First-principles data

r2SCAN meta-GGA gives PaCo2Zn in Fm-3m a ΔH_f of -0.08 eV per atom.
r2SCAN meta-GGA gives CaRh5P3 in P4/nmm, No. 129 a ΔH_f of -0.91 eV per atom.